Computed values

Calculations on the reaction O-H* + ZrCp(NMe2)3 → O-Zr(C5H5)(NMe2)2* + HNMe2 (first ligand exchange) on hydroxylated alpha-Al2O3 (0001) surface with 15.3 bridging OH groups per square nanometre (A = 1.37 nm² per surface cell) with transition-state theory on r²SCAN+rVV10 (remark: this method missed its lab check on barriers) yield a base-10 logarithm of the rate constant (s⁻¹) at 100 °C, with the adsorbed state as the initial state of -0.6, a base-10 logarithm of the rate constant (s⁻¹) at 200 °C, with the adsorbed state as the initial state of 2.2, a base-10 logarithm of the rate constant (s⁻¹) at 300 °C, with the adsorbed state as the initial state of 4.1 and a base-10 logarithm of the rate constant (s⁻¹) at 400 °C, with the adsorbed state as the initial state of 5.4. With rev-vdW-DF2, we obtain for C6H6 adsorbed on Mo(110) with an O precoverage of 10.7 nm⁻² (in-plane cell area 1.12 nm²) (remark: this method missed its lab check on clean surfaces; the layer rearranges into a higher form than its reference, and a lower one may exist; the layer has a lower arrangement that the search missed) an adsorption energy, with more negative values meaning stronger binding of -1.66 eV and a change in adsorption energy relative to the clean surface (positive = weaker binding) of 0.86 eV. Calculations on wurtzite AlN with Mg on 16.7% of the cation sites and Ta on 8.33% of the cation sites ((0001) film at -1% biaxial strain, one quasi-random Al36Mg8Ta4N48 cell, single domain) with PBEsol (remark: not checked against measurements) yield an elastic tensor component C11 of 329 GPa, an elastic tensor component C12 of 141 GPa, an elastic tensor component C13 of 112 GPa, an elastic tensor component C33 of 287 GPa and an elastic tensor component C44 of 90 GPa. Calculations on interstitial hydrogen in amorphous indium gallium zinc oxide (In:Ga:Zn = 4:1:1) (structure 2, 174 atoms per cell) with r2SCAN (remark: a learned potential made the glass; not checked against measurements; the RPA puts such levels lower in energy) yield a thermodynamic transition level (+1/-1) below EC (most favorable site per charge state, only hydride configurations at q = -1) of -1.15 eV and an E_CBM − ε(+1/-1), each charge state in its own ground-state site of -0.91 eV. Calculations on a (110)-oriented TiO2/ZrO2 superlattice in the rutile structure (layers alternately 2 and 1 cation planes thick, unstressed P-1 cell, parent rutile coordinate system with a ≤ b) with r²SCAN+rVV10 (remark: this method missed its lab check; the rutile cell can't hold a distortion that may lower it; undoped rutile TiO2 comes out much too soft) yield an a-axis soft-mode frequency of 152 1/cm, a frequency of the b-polarised soft phonon of 152 1/cm, a soft-mode frequency along the c axis of 89 1/cm, a soft-mode dielectric strength normalised to the sum over all polar phonons (E ∥ a) of 0.36, a proportion of the ionic dielectric response along b arising from the soft phonon of 0.47 and a soft-mode dielectric strength normalised to the sum over all polar phonons (E ∥ c) of 0.16. With transition-state theory with Eckart tunneling on PBE0-D3(BJ)//ωB97X-D3(BJ), we obtain for the gas-phase protolysis Ir(EtCp)(chd) + HCl → Ir(chd)Cl + EtCpH (EtCpH: 1-ethylcyclopentadiene, chd: 1,3-cyclohexadiene) (remark: the same calculation in ωB97M-V missed its lab check on rates) a log10 of the high-pressure-limit rate constant (cm³ molecule⁻¹ s⁻¹) at 100 °C of -28.3, a log10 of the high-pressure-limit rate constant (cm³ molecule⁻¹ s⁻¹) at 200 °C of -25.1, a log10 of the high-pressure-limit rate constant (cm³ molecule⁻¹ s⁻¹) at 300 °C of -23.1 and a log10 of the high-pressure-limit rate constant (cm³ molecule⁻¹ s⁻¹) at 400 °C of -21.6. With CCSD(T)//ωB97X-D3(BJ), we obtain for the gas-phase dissociative electron attachment e⁻ + SbH2F → SbH2⁻ + F (remark: not checked against measurements) a thermochemical threshold at 0 K of 3.03 eV. Calculations on molybdenum on the silicon site (Mo_Si) in 4H-SiC (global-minimum configuration found for each charge state) with HSE06 (remark: not checked against measurements) yield a relaxation volume ΔV_rel of the +2 charge state, Fermi energy at the valence band edge of 5.0 Å3, a relaxation volume in charge state +2 with the Fermi level at the conduction band minimum of 5.7 Å3, a strain derivative of the defect formation energy, dE_f/dε, for biaxial tension in the (001) plane, q = +2, EF at the VBM of -214 meV/% and a linear coefficient of E_f(ε) for uniaxial stress in the [100] direction, ε > 0 in tension, charge state +2, εF at the VBM of -85 meV/%. Calculations on thermal ALD of TiSi2 on Si-terminated C54-TiSi2(111) from TiCl4, then Si3H8 (doses: 10 Pa for 2 s then 100 Pa for 10 s, with 5 s purges) with a mean-field microkinetic model on RPBE//rev-vdW-DF2 (worse than guessing on published processes) (remark: this model missed its lab check; saturation is unsure, as dense layers rebuild the surface; no growth of TiSi2; that may be false, as this functional puts deposition too far uphill) yield a net Si deposition per ALD cycle at 100 °C of 0.00 atoms/nm², a net Ti deposition per ALD cycle at 100 °C of 0.00 atoms/nm², a net Si deposition per ALD cycle at 200 °C of 0.00 atoms/nm², a net Ti deposition per ALD cycle at 200 °C of 0.00 atoms/nm², a net Si deposition per ALD cycle at 300 °C of 0.00 atoms/nm² and a net Ti deposition per ALD cycle at 300 °C of 0.00 atoms/nm². Calculations on an O vacancy (charge +1; the missing O was bonded to 2 Ga and 1 Zn; nearest metals Ga at 1.1 Å, Zn at 2.1 Å, Ga at 2.8 Å, Ga at 3.0 Å and Ga at 3.2 Å) in InGaZnO4 in the amorphous state with LAK on r²SCAN geometries (remark: not checked against measurements; a learned potential made the glass; this form is never the stable one in HSE06) yield an In, Ga and H hyperfine-induced ESR width (SD of the full spectrum about its centre) of 188.8 mT, a standard deviation of the full EPR spectrum due to In, Ga and H hyperfine splittings excluding the largest-contributing nucleus of 2.9 mT and a spin participation ratio (as a fraction of a cell of about 170 atoms) of 0.023. With r²SCAN+rVV10, we obtain for Ca-doped tetragonal (P42/nmc) HfO2 with Ca on 3.12% of cation sites and compensating vacancies on 1.56% of O sites (in-plane cell vectors of the polar phase's (111) plane scaled by -2% biaxial strain, own orientation of lowest energy, one special quasi-random Hf31CaO63 cell) (remark: not checked against measurements; the tetragonal cell is distorted, and is tetragonal only on average) a mean optical dielectric constant of 4.58. With r²SCAN+rVV10, we obtain for an antiparallel bilayer of GaS on H-MoTe2 with its upper layer shifted 5/6 of the cell's long diagonal from AbA AccA stacking (sites lettered from the bottom, anions in capitals, strained to a common lattice, AbA BaaB is at 1/3) (remark: not checked against measurements) an energy relative to AbA BaaB stacking of 46.98 meV per unit cell, a spacing of the atomic planes bounding the van der Waals gap of 3.775 angstrom and a Δφ (electrostatic potential in vacuum, above minus below) of 29.5 mV.